Simulation summary

Crystal & Space group & Method & Result \\
\hline
C$_{14}$H$_{14}$CdCl$_2$N$_2$O$_4$ & P-1, No. 2 & r²SCAN+rVV10 & V/N 10.3 Å³/atom \\
C8H11N7O5 & P-1 & r²SCAN+rVV10 & electron effective mass 12.00 m0 \\
Rb2Na2ThS4 & C2/m & r²SCAN+rVV10 & formation energy relative to the convex hull 59 meV/atom; atomization energy per atom 4.18 eV atom⁻¹; density ρ 3.82 g/cm³; ΔH$_f$ (incl. SOC) -1.672 eV atom⁻¹ \\
magnesium cobalt carbide (Mg$_2$Co$_6$C) & Fm-3m, No. 225 & r²SCAN & 400–700 nm absorption cross section per volume of a sphere in water in the small-particle limit 17 μm²/μm³; 700–1350 nm absorption cross section per volume of a sphere in water in the small-particle limit 5.4 μm²/μm³ \\
C$_3$H$_3$KN$_{10}$O$_2$ & P-1, No. 2 & r²SCAN+rVV10 & electron m* at 23° relative to the a axis 8.5 m0; electron effective mass m$_e$* at 16° from the (001) normal 14 m0 \\
lanthanum copper zinc germanide (La$_2$Cu$_4$ZnGe$_3$) & P-4m2, No. 115 & r²SCAN & principal component of the electric field gradient at the lanthanum site 6.16 ×10²¹ V/m²; asymmetry parameter of the electric field gradient at La 0.69; magnitude of C$_Q$(La) 30.7 MHz; La NQR frequency ν$_{NQR}$ (highest line) 6.24 MHz; principal component of the electric field gradient at the zinc site -2.39 ×10²¹ V/m²; asymmetry parameter of the electric field gradient at Zn 0.00 \\
La-Pd-Cu compound LaPd$_{10}$Cu$_2$ & Fmmm, No. 69 & r²SCAN & density of states at the Fermi energy 0.90 per eV per atom \\
Ca$_4$Ni$_3$(CN)$_2$C & C2/m, No. 12 & r²SCAN & ε$_2$^inter(0.5 eV) 53; ε$_2$^inter(0.75 eV) 16; ε$_2$^inter(1 eV) 5.0; ε$_2$^inter(1.25 eV) 8.5; ε$_2$^inter(1.5 eV) 20; ε$_2$^inter(2 eV) 7.0 \\
Ca-Mg-Pt compound Ca$_3$Mg$_7$Pt$_4$ & C2/m, No. 12 & r²SCAN & 400–700 nm absorption cross section per volume of a sphere in water in the small-particle limit 27 μm²/μm³; 700–1350 nm absorption cross section per volume of a sphere in water in the small-particle limit 4.1 μm²/μm³ \\
In$_{2}$RhNi & P4/mmm & r²SCAN & ε$_2$^inter(3 eV) 8.2; ε$_2$^inter(5 eV) 8.0 \\
Sr-Zn-In compound Sr$_4$Zn$_2$In & R-3m, No. 166 & r²SCAN & shear modulus G 13.2 GPa; elastic modulus 32.7 GPa; ν 0.24; density ρ 4.05 g/cm³; modulus of hydrostatic compression 21.0 GPa; universal anisotropy index (5G_V/G$_R$ + K$_V$/K$_R$ − 6) 0.23 \\
copper chromium tin sulfide (Cu$_2$Cr$_3$SnS$_8$) & R-3m, No. 166 & r²SCAN & abs(m$_{spin}$) on Cr (SOC) 2.73 Bohr magnetons \\